Calculated properties

Formula; Case; Method; Effective coordination number of fluorine; Average length of bonds to F [Å]
Pbcn-phase HfO2 supercell with substitutional doping of 12.5 Al per 100 cations and 6.25 F per 100 anions; zero pressure, one Hf28Al4O60F4 SQS; r2SCAN+rVV10; 2.0; 2.066
ZrO2 in the tetragonal P42/nmc structure with Y replacing 3.12% of the cations and F replacing 1.56% of the anions; zero pressure, one Zr31YO63F SQS; r2SCAN+rVV10; 3.4; 2.273